Calculated properties

compound	space group	system	method	result
WSSe	P-3m1, #164	-	PBE+D3(BJ)	lattice constant a 3.216 Å; lattice constant c 12.47 Å; density 8.768 g/cm³; mean distance to the nearest neighbour 2.452 Å; mean spacing of the layers 6.235 Å
TiZrBa2O6	Fm-3m, #225	neutral Ba vacancy defect, 40 atoms per supercell	PBE	largest spin moment on one atom 0.000 μB
Hf2TiS6	C2/m	-	PBE+D3(BJ)	lattice constant a 12.92 Å; lattice constant b 3.529 Å; lattice constant c 8.344 Å; density 5.394 g/cm³; mean distance to the nearest neighbour 2.472 Å; β of the conventional cell 104.8 °
PbSbAsO6(11-20)	P312, #149	5.2 Å thick film	vdW-DF	ionization energy 6.69 eV